Compound	Case	Functional	Remark	Bader charge on the attacked Zr atom [e]	AIM charge on the departing oxygen atom [e]	Bader charge of the sulfur from the molecule [e]	q_Bader(transferred H) [e]
a-ZrO2	reaction Zr-O + H2S → Zr-SH + H-O of one molecule with one Zr-O bond, at one 2.04 Å bond picked as typical, with the attacked Zr bonded to 6 O, and the leaving O to 3 Zr at angles of 106° and 142° to the bond, at the transition state	r²SCAN+rVV10	a learned potential made the glass; other bonds change too; the attacked bond doesn't fully break	2.63	-1.28	-0.28	0.30